{"compound": "AgZn2GaO4", "space_group": "I-42m", "system": "Sr on Ag's site", "method": "r²SCAN with HSE06 band edges", "remark": "further charges may be stable", "transition level above valence band (+1/0) [eV]": 1.62, "transition level below conduction band (+1/0) [eV]": 0.03}
{"compound": "PbSnS2", "space_group": "Pmc21", "method": "r²SCAN+rVV10", "exfoliation energy [meV/Å²]": 34.6, "exfoliation energy [meV/atom]": 153, "layer step in vacuum level [eV]": 0.86, "layer thickness between outermost nuclei [Å]": 2.92}
{"compound": "wurtzite AlN", "space_group": "P6₃mc", "system": "O_N-Nᵢ pair", "method": "HSE06", "remark": "the host may rearrange around O_N–N_i(+1)", "binding energy (positive if they attract) (O_N(+1) + N_i(0) → O_N–N_i(+1)) [eV]": 0.30}
{"compound": "ZnAs₂", "space_group": "P4₃2₁2", "system": "point defect S_As, 8b position, fractional coordinates 0.0, 0.98, 0.87", "method": "r²SCAN with HSE06 band edges", "zero phonon line (hole capture at charge 0) [eV]": 1.09, "relaxation energy (hole capture at charge 0) [eV]": 0.49, "mean phonon energy (hole capture at charge 0) [meV]": 16, "lower bound on the Huang Rhys factor (hole capture at charge 0)": 30.1, "classical barrier to nonradiative capture (hole capture at charge 0) [eV]": 0.18, "emission peak if radiative (hole capture at charge 0) [eV]": 0.59}
{"compound": "MgCd4Se5", "space_group": "I-4", "system": "F on Se's site, site 8g at 0.1 0.8 0.76", "method": "r²SCAN+rVV10 with HSE06 band edges", "transition level above valence band (+1/-1) [eV]": 1.74, "transition level below conduction band (+1/-1) [eV]": 0.20}
{"compound": "Zn₃GaAlSe₆", "space_group": "R3", "system": "point defect V_Zn", "method": "HSE06", "transition level above valence band (+2/0) [eV]": 0.10, "transition level below conduction band (+2/0) [eV]": 2.48, "transition level above valence band (0/-1) [eV]": 0.96, "transition level below conduction band (0/-1) [eV]": 1.62, "transition level above valence band (-1/-2) [eV]": 1.51, "transition level below conduction band (-1/-2) [eV]": 1.07}
{"compound": "ZrF₄", "space_group": "P2₁/c", "system": "point defect Ta_Zr", "method": "r²SCAN with HSE06 band edges", "remark": "further charges may be stable", "transition level above valence band (+1/0) [eV]": 6.29, "transition level below conduction band (+1/0) [eV]": 1.56}
{"compound": "CaZn₂F₆ (10-10)", "space_group": "P-31m", "system": "terminated by 2 F over Zn, from the bulk band edges", "method": "HSE06", "ionization potential [eV]": 9.3}